At the HISS level, interstitial cobalt in monoclinic HfO<sub>2</sub> (total magnetic moment 1 μB for q = 0 and 0 μB for q = -1) (remark: a lower electronic state was found; the host also self-traps holes; such values missed their lab check) shows a vertical emission energy if radiative (hole capture at charge -1) of 5.00 eV.